First-principles data

HSE06 gives the point defect O_i× in Zr4AlN2 in Cmcm (28-atom supercell, referenced to the pure elements) (remark: doubtful: it includes the strain energy of another functional's geometry) an E_f of -3.61 eV. rVV10 gives the point defect Ta_Pd× in Ta2PdSe6 in C2/m (45-atom supercell) a D(E) averaged from about 0.4 eV below to about 0.4 eV above EF of 0.288 states/eV per atom.